formula	system	functional	remark	result
Ge(100)-(2×1) with H-Ge-Ge-H surface dimers	reaction Ge-H* + AlCl3 → Ge-AlCl2* + HCl (ligand exchange on a hydrogen-ended surface), 1.28 nm² cell	r2SCAN+rVV10	not checked against measurements; a higher saddle may lie on the way; other bonds change too	activation barrier from the adsorbed state 1.37 eV; transition-state energy relative to the separated reactants 0.50 eV; reverse barrier from the adsorbed products 0.36 eV; energetic span of the reaction path, desorption included (largest rise from any state to a later one) 1.64 eV
a-SiO₂ (4.1 OH/nm²)	reaction (O)2SiHCl* + H2O → (O)2SiH(OH)* + HCl (co-reactant's ligand exchange; following O-H* + SiHCl3 → O-SiHCl2* + HCl and then O-H* + O-SiHCl2* → (O)2SiHCl* + HCl; the grafted Si is bonded to two O of the surface), 1.45 nm² cell	HSE06-D3(BJ)//r2SCAN+rVV10 with a ωB97M-V cluster correction	r2SCAN+rVV10 missed its lab check on barriers; one patch of a glass that a learned potential made; the saddle may be that of another motion	Ea (from the adsorbed state) 0.82 eV; transition-state energy relative to the separated reactants 0.27 eV; reverse barrier from the adsorbed products 0.73 eV
Si(100)(2×1) with two I atoms per dimer (one on each Si)	etch step (*Si)2(*SiI)SiI + H2O(g) + H2O(g) → (*Si)2(*SiI)Si(OH) + HI(g) + H2O(g) (H2O replacing I, with a second H2O as the proton's relay), 1.18 nm² cell	rev-vdW-DF2//r2SCAN+rVV10	r2SCAN+rVV10 missed its lab check on barriers; a higher saddle may lie on the way; includes the strain of a crowded layer	energy barrier from the adsorbed reactants to the transition state 1.01 eV; transition-state energy relative to the separated reactants 0.45 eV
β-phase Si₃N₄(0001) at coverages of 6.0 NH₂ nm⁻² and 6.0 NH nm⁻²	reaction N-SiH2(NHtBu)* + H → N-SiH(NHtBu)* + H2 (hydrogen abstraction by a radical; following N-H* + SiH2(NHtBu)2 → N-SiH2(NHtBu)* + tBuNH2; the grafted Si is bonded to one NH of the surface), 1.50 nm² cell	HSE06-D3(BJ)//r2SCAN+rVV10 with a CCSD(T) cluster correction	not checked against measurements	Ea (from the adsorbed state) 0.06 eV; transition-state energy relative to the separated reactants 0.02 eV; reverse barrier from the adsorbed products 0.57 eV; overall barrier for reaction and desorption, taken as the largest uphill energy difference from any earlier to any later state 0.06 eV